r²SCAN+rVV10 predicts that the reaction (O)2Si(SiCl3)Cl* + H2O → (O)2Si(SiCl3)(OH)* + HCl (co-reactant's ligand exchange; following O-H* + Si2Cl6 → O-Si(SiCl3)Cl2* + HCl and then O-H* + O-Si(SiCl3)Cl2* → (O)2Si(SiCl3)Cl* + HCl; the grafted Si is bonded to two O of the surface; SiCl3 = trichlorosilyl) on OH-terminated amorphous SiO2 (4.1 OH nm⁻²) (1.45 nm² cell) (remark: one patch of a glass that a learned potential made) has a length of the newly formed Si–O bond in the product of 1.61 Å.